Calculated properties

We ran DD-PBE0 on HSE06 geometries on a lithium–carbon defect pair (Li_{Al}–C_{N}) in aluminum nitride (charge -2, spin 1/2, about C3v symmetry, nucleus: Al with 4 N at 1.90 to 1.94 Å, 2.8 Å from the atom with the most spin) (remark: the isotropic part lacks core polarization) and found that its isotropic hyperfine parameter a for ²⁷Al is -8.23 MHz and its ²⁷Al dipolar hyperfine coupling b (A_∥ = a_iso + 2b) is 0.87 MHz. When a zinc–lanthanum defect pair (Zn_{Al}–La_{Al}) in alpha-alumina (charge 0, spin 1/2, about C1 symmetry, nucleus: Al with 6 O at 1.80 to 1.98 Å, 1.97 Å from the atom with the most spin) is calculated with r2SCAN on HSE06 geometries (remark: the isotropic part lacks core polarization), the isotropic hyperfine parameter a for ²⁷Al is -12.9 MHz and the ²⁷Al dipolar hyperfine coupling b (A_∥ = a_iso + 2b) is 0.62 MHz.